DFT results

Ta4Au in Fmmm (-1% biaxial strain in the (010) plane) was studied in PET-OMAD-S (machine-learned potential), where its minimum optical phonon frequency ω<sub>min</sub> at the Γ point (imaginary modes negative) equals 33.09 1/cm. Within TASK, intermetallic VPtGa in F-43m (in the TaPtGa lattice) is found to have a computed lowest direct bandgap of 0.676 eV. TiGeO<sub>4</sub> in I-4m2 (+1.2% equibiaxial strain in (001)) was studied in rigid-ion Morse (force field), where its E<sub>strain</sub> equals 3.226 meV per atom and its mean in-plane normal stress in the tension-positive convention equals 3.942 GPa. Zn3WN4 in I-42m was studied in PET-MAD-S 1.6 (machine-learned potential), where its Hill-averaged shear modulus G<sub>H</sub> equals 69.45 GPa, its Young's modulus E in the Hill approximation equals 181.5 GPa, its elastic stiffness constant C<sub>11</sub> equals 217.8 GPa, its elastic stiffness constant C<sub>12</sub> equals 125.0 GPa, its elastic stiffness constant C<sub>13</sub> equals 127.0 GPa and its elastic stiffness constant C<sub>33</sub> equals 213.2 GPa.